Calculated properties

When BAs (F-43m) (in shear on (001) along [100], other stresses relaxed) is calculated with r2SCAN, the B-As bond length (most elongated bond of this type) under a shear strain of 37.2% is 2.294 Å, the B-As bond length (most elongated bond of this type) under a shear strain of 38.5% is 2.299 Å, the B-As bond length (most elongated bond of this type) under a shear strain of 40.2% is 2.303 Å and the B-As bond length (most elongated bond of this type) under a shear strain of 42% is 2.292 Å.